Simulation summary

We ran r2SCAN on In3Al5O12 (Ia-3d) (remark: without LO-TO splitting) and found that its ω_max(Γ) is 900 cm⁻¹.
When GdY3V4O16 (C222) (at 600 K) is calculated with r2SCAN, the median mean free path of heat carriers is 15 nm, the median heat-carrier speed is 3.3 km/s and the median relaxation time τ of the heat carriers is 3.6 ps.
We ran r2SCAN + SOC on p-type conduction in tetragonal Ag3AsSe4 (I-42m) (remark: The undoped crystal's own electrons and holes change the coefficient by 10 μV/K or more up to 10¹⁹ per cm³ at 300 K, up to 10²⁰ at 600 K and up to 10²⁰ at 900 K, and the second set's often at heavier doping and lower temperature too. Those values, of which some even have their sign reversed, hang on the gap, and on giving electrons and holes the same relaxation time. r2SCAN usually makes a gap too narrow. HSE06 gives these bands a gap of 0.56 eV) and found that its maximum S²σ/τ at 300 K for abs(S) ≥ 100 μV/K is 24 ×10¹⁰ W/(m K² s).
When monoclinic HfVSi2O7 (C2) (600 K) is calculated with r2SCAN+U, the ω at 50% κph accumulation is 63 cm⁻¹ and the ω at 90% κph accumulation is 250 cm⁻¹.
We ran HSE06 + SOC on chalcopyrite CuInTe2 and found that its carrier concentration n = p in the undoped material at 600 K is 3.3e+15 cm⁻³ and its carrier concentration n = p in the undoped material at 900 K is 1e+17 cm⁻³.
We ran HSE06 + SOC on n-type conduction in elpasolite Cs2NaScF6 (Fm-3m) (remark: The electrons are so heavy that they may hop rather than move in bands, which the calculation assumes) and found that its Seebeck coefficient at 300 K and a carrier concentration of 1e+18 cm⁻³ is -838 μV/K, its Seebeck coefficient at 300 K and a carrier concentration of 1e+19 cm⁻³ is -640 μV/K, its Seebeck coefficient at 300 K and a carrier concentration of 1e+20 cm⁻³ is -442 μV/K and its Seebeck coefficient at 300 K and a carrier concentration of 1e+21 cm⁻³ is -247 μV/K.
When tetragonal MgMnGe (P4/nmm) is calculated with r2SCAN, the pressure derivative of the highest mode frequency is 5.0 cm-1/GPa, the mode gamma of the highest-energy phonon is 1.29, the minimum mode Grüneisen parameter for frequencies at or above 50 cm-1 is 0.7 and the K is 67 GPa.
When holes in In4SiS4 (Cc) is calculated with HSE06 + SOC, the Seebeck coefficient at 900 K and a carrier concentration of 1e+18 cm⁻³ is 634 μV/K, the Seebeck coefficient at 900 K and a carrier concentration of 1e+19 cm⁻³ is 462 μV/K, the Seebeck coefficient at 900 K and a carrier concentration of 1e+20 cm⁻³ is 266 μV/K and the Seebeck coefficient at 900 K and a carrier concentration of 1e+21 cm⁻³ is 89 μV/K.
We ran r2SCAN on TaVC2 (R-3m) (remark: without LO-TO splitting) and found that its ω_max(Γ) is 709 cm⁻¹.
When p-type conduction in triclinic CaLa4Cu6S10 (P-1) is calculated with r2SCAN + SOC, the Seebeck coefficient at 900 K and a carrier concentration of 1e+18 cm⁻³ is 702 μV/K, the Seebeck coefficient at 900 K and a carrier concentration of 1e+19 cm⁻³ is 504 μV/K, the Seebeck coefficient at 900 K and a carrier concentration of 1e+20 cm⁻³ is 309 μV/K and the Seebeck coefficient at 900 K and a carrier concentration of 1e+21 cm⁻³ is 132 μV/K.
We ran r2SCAN on Mg2SiO4 (Fd-3m) (at 300 K) and found that its median mean free path of heat carriers is 61 nm, its median heat-carrier speed is 5.8 km/s and its median relaxation time τ of the heat carriers is 10 ps.
We ran r2SCAN on rhombohedral Rh2O3 (R-3c) and found that its average self-force constant of Rh is 466 N/m and its average self-force constant of O is 266 N/m.
We ran PBEsol+U on Ba3YbRu2O9 (P63/mmc) and found that its band center of the strongest IR absorption is 604 cm⁻¹, its band strength A of the most intense IR absorption is 7031 km/mol, its total IR intensity is 19326 km/mol and its ωLO,max is 731 cm⁻¹.
We ran r2SCAN on hexagonal MoRu3 (P63/mmc) and found that its orientation-averaged linear CTE (1000 K) is 7.6 ×10⁻⁶ K⁻¹ and its orientation-averaged linear CTE (1300 K) is 7.7 ×10⁻⁶ K⁻¹.
When monoclinic SrTiGe2O7 (C2) is calculated with r2SCAN, the elastic constant C46 is 11.6 GPa.
We ran r2SCAN+rVV10 on Au3NbTe4 (P-43m) and found that its square root of the per-axis mean-square displacement (MSD) of Au at 0 K is 0.041 Å, its square root of the per-axis mean-square displacement (MSD) of Nb at 0 K is 0.036 Å and its square root of the per-axis mean-square displacement (MSD) of Te at 0 K is 0.039 Å.